DFT results

compound; functional; bulk modulus B0 [GPa]
L11 PtPd; PET-OMAD-S (machine-learned potential); 239